Computed values

formula, space group, system, theory, remark, result
YAl3N4, Cm, "Pt on Y's site, an ordered alloy", G0W0@r2SCAN + r2SCAN relaxation energies, "spin-orbit coupling matters here, and is left out; less sure for a partly filled d or f shell; the host's gap may be too narrow; not converged with the cell's size; not checked against measurements", (2+/+) thermodynamic transition level above the valence band edge 0.67 eV; (+/0) thermodynamic transition level above the valence band edge 1.46 eV; (0/-) thermodynamic transition level above the valence band edge 2.15 eV; (-/2-) thermodynamic transition level above the valence band edge 3.04 eV
InGaZnO4, No. 10, "F_i–F_i pair, with its cations ordered, net spin 1 μB at charge -1 and 0 μB at charge -2, in a metastable form at charge -2", HSE06, one charge is never the lowest (negative U); such values missed their lab check, photoluminescence linewidth at 0 K for recombination of a valence-band hole with the defect in charge state -2 0.43 eV